Q: What does DFT-LDA give for a neutral Ta interstitial in TaCl4 in C2/m (40-atom cell)?
A: The net spin magnetization integrated over the cell is 0.998 Bohr magnetons and the largest on-site spin moment is 0.181 Bohr magnetons.

Q: What does r2SCAN+rVV10 give for Ti at the Pb position (TiPb) in rock-salt PbSe in Fm-3m (1 in 16) (remark: doubtful: the moment doesn't fit the electron count, so bands are partly filled on this k-mesh)?
A: The net spin magnetization integrated over the cell is 1.477 Bohr magnetons and the largest on-site spin moment is 1.298 Bohr magnetons.

Q: What does GGA-PBEsol give for C substituting for O (site 3 of 3) in CaV2O6 in C2/m (1 in 18)?
A: The net spin magnetization integrated over the cell is 1.998 Bohr magnetons.

Q: What does r²SCAN give for Hf substituting for Bi in Bi4Si3O12 in I-43d (1 in 8)?
A: The net spin magnetization integrated over the cell is 1 Bohr magnetons and the largest on-site spin moment is 0.060 Bohr magnetons.

Task: estimate the MS0 result for Cd at the Tl position (CdTl) (6-fold site) in rhombohedral AgF6NaTl2 in R3 (1 in 6).
Answer: net spin magnetization integrated over the cell 1 Bohr magnetons and largest on-site spin moment 0.601 Bohr magnetons

Q: What does r2SCAN+rVV10 give for Hf2Pt8AlNi5 in P1 (far pair) (remark: doubtful)?
A: The net spin magnetization integrated over the cell is 8.974 Bohr magnetons.

Q: What does DFT-LDA give for a neutral Cs vacancy in Cs2KRhCl6 in Fm-3m (40-atom cell)?
A: The net spin magnetization integrated over the cell is 0.999 Bohr magnetons and the largest on-site spin moment is 0.162 Bohr magnetons.

Task: estimate the HSE result for Fe at the Co position (FeCo) in cubic Laves phase Co2Ti (1 in 16) (remark: doubtful).
Answer: net spin magnetization integrated over the cell 16.03 Bohr magnetons

Task: estimate the GGA-PBEsol result for Ta substituting for Zn in wurtzite ZnS in P63mc (1 in 18) (remark: doubtful: the moment doesn't fit the electron count, so bands are partly filled on this k-mesh).
Answer: net spin magnetization integrated over the cell 2.75 Bohr magnetons and largest on-site spin moment 1.200 Bohr magnetons

Q: What does GGA-PBEsol give for Ag at the Sr position (AgSr) in cubic ordered Sr0.75Ca0.25Se in Pm-3m (1 in 12)?
A: The net spin magnetization integrated over the cell is 1 Bohr magnetons and the largest on-site spin moment is 0.172 Bohr magnetons.

Q: What does optB88-vdW give for a neutral Rb vacancy in RbNbAsO5Cl in P4/nmm (36-atom cell)?
A: The net spin magnetization integrated over the cell is 1 Bohr magnetons and the largest on-site spin moment is 0.155 Bohr magnetons.

Task: estimate the mBEEF result for Sb at the Si position (SbSi) in trigonal Ba3Ga3NbO14Si2 in P321 (1 in 4).
Answer: net spin magnetization integrated over the cell 0.999 Bohr magnetons and largest on-site spin moment 0.253 Bohr magnetons

Q: What does r2SCAN+rVV10 give for Pt substituting for Zn in Cu2ZnSnS4 in I-42m (1 in 4) (remark: doubtful: the moment doesn't fit the electron count, so bands are partly filled on this k-mesh)?
A: The net spin magnetization integrated over the cell is 0.645 Bohr magnetons and the largest on-site spin moment is 0.190 Bohr magnetons.

Task: estimate the MS1 result for a neutral native O interstitial (O_i) in orthorhombic FrHO in Cmc21 (36-atom cell).
Answer: net spin magnetization integrated over the cell 2 Bohr magnetons and largest on-site spin moment 1.024 Bohr magnetons

Q: What does r²SCAN give for Cd substituting for Ir in Cs2KIrF6 in Fm-3m (1 in 4)?
A: The net spin magnetization integrated over the cell is 1 Bohr magnetons.

Task: estimate the PBEsol+D3(BJ) result for a neutral missing K atom (VK) in tetragonal AgF4K in I4/mcm (24-atom cell).
Answer: net spin magnetization integrated over the cell 0.989 Bohr magnetons and largest on-site spin moment 0.097 Bohr magnetons

Q: What does revTPSS give for Cd at the Li position (CdLi) in alpha-Li2O (6.25% Cd) (remark: doubtful: the moment doesn't fit the electron count, so bands are partly filled on this k-mesh)?
A: The net spin magnetization integrated over the cell is 0.530 Bohr magnetons and the largest on-site spin moment is 0.081 Bohr magnetons.

Task: estimate the GGA-PBEsol result for a neutral missing Cd atom (VCd) in monoclinic Cd2Rb2SSe2 in C2/m (28-atom cell) (remark: doubtful: the moment doesn't fit the electron count, so bands are partly filled on this k-mesh).
Answer: net spin magnetization integrated over the cell 1.144 Bohr magnetons and largest on-site spin moment 0.256 Bohr magnetons

Q: What does HSE give for vanadium at the Ga position in chalcopyrite CuGaTe2 (1 in 10)?
A: The net spin magnetization integrated over the cell is 2 Bohr magnetons and the largest on-site spin moment is 2.216 Bohr magnetons.

Task: estimate the OFR2 result for a neutral missing Nb atom (VNb) (4-fold site) in monoclinic Nb2O8TiZn in P2 (24-atom cell).
Answer: net spin magnetization integrated over the cell 5 Bohr magnetons and largest on-site spin moment 0.856 Bohr magnetons

Q: What does EV93 give for a neutral H interstitial in Cs2LiMnH6 in P-3 (30-atom cell)?
A: The net spin magnetization integrated over the cell is 5.001 Bohr magnetons and the largest on-site spin moment is 2.051 Bohr magnetons.

Q: What does TM give for Bi at the Mg position (BiMg) in monoclinic Au2F8Mg in P21/c (1 in 4)?
A: The net spin magnetization integrated over the cell is 0.999 Bohr magnetons and the largest on-site spin moment is 0.609 Bohr magnetons.

Task: estimate the GGA-PBEsol result for Cd at the Ti position (CdTi) in pseudobrookite-type MgO5Ti2 (1 in 12).
Answer: net spin magnetization integrated over the cell 2 Bohr magnetons and largest on-site spin moment 0.349 Bohr magnetons

Task: estimate the r²SCAN result for S at the Cl position (SCl) in monoclinic ClCsF2 in C2/m (1 in 8).
Answer: net spin magnetization integrated over the cell 1 Bohr magnetons and largest on-site spin moment 0.392 Bohr magnetons